First-principles data

formula	case	theory	remark	core-level Cu 2p3/2 binding energy (from the Fermi level, calibrated to one measured line) [eV]	core-level Cu 2p3/2 binding-energy shift (relative to the substrate's own line) [eV]	initial-state part of the Cu 2p3/2 shift (relative to the substrate's own line) [eV]	final-state (screening) part of the Cu 2p3/2 shift (relative to the substrate's own line) [eV]
bare Cu(111)	surface Cu atom (bonded to 9 Cu, and to 3 O and Ru of the adsorbate; 0.2 Å below the adsorbate-free surface's top heavy atom) beside intact adsorbed RuO4, coverage 1.14 per nm²	r2SCAN ΔSCF on r2SCAN+rVV10 geometries	its lab check passed, but had no case like this	932.43	-0.37	-0.44	0.07